a Si vacancy with added 2 H near the interface of SiO2 on Si(001) (model 3) (in the silicon, 3.4 Å away from interface 1) was studied in r²SCAN (remark: one site in one model; one charge is only metastable; includes a wider rearrangement of the stack; the same calculation in HSE06 missed its lab check), where its E(+1/0) − EV, with EV of Si equals -0.36 eV.